First-principles data

An O atom (bonded to 1 In, 1 Ga and 1 Zn at 1.84 to 2.12 Å) in reduced-density amorphous InGaZnO4 (ρ = 4.75 g cm⁻³) (defect-free, quenched sample 8) was studied in HSE06 on r²SCAN geometries (remark: such values missed their lab check; a learned potential made the glass), where its ¹⁷O quadrupole coupling constant (C_Q) equals -4.42 MHz.